crystal	symmetry	case	theory	remark	Zr-91 spin-dipolar hyperfine constant A_dip (A∥ = A_iso + 2A_dip) [MHz]
HfZrO4	Pc	F on O's site next to N on O's site, polar orthorhombic phase, Hf and Zr in alternate (001) planes, charge -1, spin 1/2, on the O site with 1 Hf and 2 Zr at a mean 2.11 Å and the O site with 2 Hf and 2 Zr at a mean 2.19 Å, about C1 symmetry, nucleus: Zr with 6 O at 2.11 to 2.41 Å and 1 F at 2.17 Å, with the most spin	r²SCAN on HSE06 geometries	hardly checked against measurements for such a metal; the orbital term is left out, and may be large; the isotropic part lacks core polarization; in a test radical the isotropic part was over 25% off the all-electron value	-10.5
monoclinic zirconium dioxide	-	Si_{Zr}–Si_{Zr} center, charge -1, spin 1/2, about C1 symmetry, nucleus: Zr with 7 O at 2.07 to 2.26 Å, 3.37 Å from the atom with the most spin	DD-PBE0 on HSE06 geometries	hardly checked against measurements for such a metal; this charge is never the stable one; the orbital term is left out, and may be large; the isotropic part lacks core polarization	-5.00